Calculated properties

According to DFT (PBEsol), triclinic Ga2AlAs3 (gallium aluminum arsenide) [P1] has a lattice parameter a of 4.024 Å, a lattice constant b of 6.969 Å and a c lattice constant of 10.63 Å.